IrPtCuAl3 (space group Pmm2)
functional: BEEF-vdW
volume: 17 Å³ per atom